Relaxed structures from a DFT study of the aqueous equilibrium [Ta(C2H3O2)(OH)5]⁻ ⇌ [TaO(C2H3O2)(OH)4]²⁻ + H⁺; ligand, in any protonation state: acetate

They can include metastable forms and fragments. Learned potentials proposed many of the starting structures.

A dissolved species (2 C, 7 H, 7 O and 1 Ta atoms, charge -2, singlet), relaxed in B3LYP-D4 in a continuum of water:
17
pbc="F F F"
Ta 0.202 -1.811 0.486
O -0.114 0.498 0.155
C -0.318 1.221 -0.878
C -0.426 2.715 -0.643
O -0.436 0.762 -2.043
H 0.462 3.072 -0.098
H -0.53 3.268 -1.586
H -1.302 2.917 -0.005
O -0.24 -1.904 -1.457
O 0.309 -3.565 0.85
O -1.746 -1.621 1.037
O 2.115 -1.405 -0.148
O 0.81 -1.101 2.289
H 0.923 -0.143 2.366
H -2.108 -0.727 0.964
H 2.724 -1.171 0.565
H -0.326 -1.006 -1.856

A dissolved species (2 C, 7 H, 7 O and 1 Ta atoms, charge -2, singlet), relaxed in B3LYP-D4 in a continuum of water:
17
pbc="F F F"
Ta 0.213 -1.868 0.147
O -0.291 0.425 0.007
C 0.389 1.507 0.018
C -0.398 2.798 -0.098
O 1.641 1.547 0.129
H -1.018 2.919 0.806
H 0.263 3.668 -0.2
H -1.083 2.744 -0.958
O 0.237 -1.686 -1.87
O 0.664 -3.601 0.249
O -1.839 -1.998 -0.04
O 2.083 -1.154 0.308
O -0.196 -1.549 2.097
H -0.576 -0.691 2.333
H -2.149 -2.054 -0.954
H 2.111 -0.171 0.259
H -0.051 -0.836 -2.233

A dissolved species (2 C, 7 H, 7 O and 1 Ta atoms, charge -2, singlet), relaxed in B3LYP-D4 in a continuum of water:
17
pbc="F F F"
Ta 0.096 -1.774 0.126
O -0.296 0.529 0.015
C 0.458 1.56 0.001
C -0.24 2.901 -0.116
O 1.712 1.512 0.079
H -0.926 3.03 0.736
H 0.478 3.731 -0.138
H -0.852 2.917 -1.031
O 0.44 -1.59 -1.898
O 0.301 -3.542 0.339
O -1.876 -1.775 -0.357
O 1.994 -1.196 0.331
O -0.354 -1.33 2.067
H -0.412 -2.099 2.651
H -2.269 -0.926 -0.603
H 2.092 -0.218 0.243
H -0.345 -1.73 -2.445

A dissolved species (2 C, 7 H, 7 O and 1 Ta atoms, charge -2, singlet), relaxed in B3LYP-D4 in a continuum of water:
17
pbc="F F F"
Ta 0.11 -1.872 0.196
O 0.033 0.428 -0.287
C 0.074 1.503 0.401
C -0.044 2.802 -0.374
O 0.191 1.532 1.652
H 0.692 2.816 -1.194
H -1.044 2.854 -0.834
H 0.102 3.676 0.273
O -0.102 -1.981 -1.854
O 0.167 -3.61 0.633
O -1.9 -1.634 0.242
O 2.065 -1.609 -0.229
O 0.31 -1.177 2.07
H 0.284 -0.193 2.107
H -2.246 -0.777 -0.043
H 2.327 -0.755 -0.602
H -1.02 -2.003 -2.156

A dissolved species (2 C, 5 H, 6 O and 1 Ta atoms, charge -2, singlet), relaxed in B3LYP-D4 in a continuum of water:
14
pbc="F F F"
Ta -1.397 1.225 -0.155
O 0.927 0.582 -0.305
C 0.701 -0.596 0.111
C 1.817 -1.6 0.201
O -0.489 -0.921 0.417
H 1.578 -2.392 0.923
H 2.763 -1.109 0.465
H 1.939 -2.063 -0.793
O -0.727 1.64 1.726
O -1.435 0.254 -1.95
O -1.271 2.879 -0.899
O -3.122 0.982 0.363
H 0.218 1.831 1.809
H -1.501 -0.711 -1.913

A dissolved species (2 C, 5 H, 6 O and 1 Ta atoms, charge -2, singlet), relaxed in B3LYP-D4 in a continuum of water:
14
pbc="F F F"
Ta 0.68 -1.376 -1.058
O -0.777 0.509 -0.656
C -0.363 0.665 0.534
C -0.878 1.791 1.386
O 0.52 -0.129 0.985
H -0.179 2.639 1.291
H -1.87 2.121 1.05
H -0.908 1.496 2.444
O 1.88 0.201 -1.545
O -0.849 -2.332 -0.104
O 0.113 -1.848 -2.719
O 2.059 -2.474 -0.616
H -0.86 -2.266 0.861
H 1.433 1.002 -1.854

A dissolved species with 12 outer waters (2 C, 31 H, 19 O and 1 Ta atoms, charge -2, singlet), relaxed in B3LYP-D4 in a continuum of water:
53
pbc="F F F"
Ta 0.73 -0.917 -0.063
O 0.766 1.375 -0.568
C 0.42 2.064 -1.587
C 0.553 3.565 -1.473
O -0.021 1.547 -2.646
H 1.579 3.822 -1.171
H 0.304 4.065 -2.416
H -0.12 3.922 -0.678
O 0.148 -1.054 -1.962
O 0.63 -2.67 0.364
O -1.089 -0.405 0.581
O 2.645 -0.818 -0.773
O 1.516 -0.266 1.714
H 1.663 0.693 1.833
H -1.407 0.524 0.561
H 3.336 -0.899 -0.097
H 0.038 -0.172 -2.396
O -2.281 2.118 0.684
H -3.17 1.701 0.634
H -2.047 2.183 1.634
O 3.411 0.87 -2.73
H 3.143 0.241 -2.006
H 4.307 0.597 -2.972
O -0.699 2.948 -4.885
H -1.503 3.442 -4.669
H -0.462 2.477 -4.048
O 1.358 2.61 1.823
H 0.514 2.559 2.322
H 1.122 2.312 0.914
O -0.889 -4.659 -0.624
H -1.527 -4.904 0.062
H -0.329 -3.949 -0.209
O -1.082 2.153 3.204
H -0.839 1.238 3.501
H -1.335 2.634 4.005
O -0.245 -0.391 3.765
H 0.278 -0.448 4.578
H 0.422 -0.429 3.026
O 3.908 -1.597 2.044
H 3.639 -2.494 1.748
H 3.062 -1.088 2.016
O 2.863 -4.036 1.042
H 2.015 -3.582 0.792
H 2.614 -4.664 1.737
O -1.975 -2.757 -2.398
H -1.67 -3.517 -1.854
H -1.23 -2.111 -2.308
O -3.334 -1.662 -0.17
H -2.492 -1.258 0.173
H -3.049 -2.041 -1.031
O -4.649 0.722 0.146
H -5.289 0.578 0.859
H -4.253 -0.171 -0.026

A dissolved species with 12 outer waters (2 C, 31 H, 19 O and 1 Ta atoms, charge -2, singlet), relaxed in B3LYP-D4 in a continuum of water:
53
pbc="F F F"
Ta -0.176 0.398 0.722
O -0.269 2.679 0.741
C -0.695 3.557 -0.087
C -0.533 5.002 0.326
O -1.223 3.271 -1.19
H 0.533 5.214 0.499
H -0.927 5.687 -0.435
H -1.057 5.169 1.281
O -1.083 0.635 -1
O -0.03 -1.42 0.776
O -1.914 0.553 1.731
O 1.627 0.766 -0.22
O 0.811 0.789 2.459
H 1.01 1.713 2.669
H -1.873 0.307 2.674
H 2.341 1.054 0.367
H -1.22 1.593 -1.243
O 2.859 -0.955 3.136
H 2.142 -0.314 2.918
H 2.763 -1.649 2.451
O 2.807 -1.379 -1.446
H 2.82 -1.986 -0.676
H 2.374 -0.571 -1.072
O 2.318 -2.727 0.98
H 1.422 -2.3 0.904
H 2.145 -3.674 1.089
O -0.869 -0.334 4.388
H -0.192 0.114 3.832
H -0.867 -1.251 4.033
O -1.084 -0.732 -3.332
H -0.364 -1.402 -3.234
H -1.09 -0.255 -2.462
O 1.861 2.314 -2.417
H 1.761 1.744 -1.608
H 2.784 2.196 -2.688
O 0.82 -2.675 -2.866
H 1.552 -2.202 -2.398
H 0.296 -3.084 -2.141
O 0.214 1.47 -4.518
H -0.255 0.68 -4.169
H 0.788 1.759 -3.773
O -2.972 -2.615 -2.341
H -2.326 -3.014 -1.72
H -2.436 -1.925 -2.789
O -0.778 -2.789 3.015
H -0.506 -2.318 2.187
H 0.001 -3.309 3.267
O -0.825 -3.474 -0.742
H -0.561 -2.726 -0.14
H -0.724 -4.283 -0.219
O -3.68 2.555 1.263
H -4.476 2.329 1.765
H -3.044 1.817 1.454
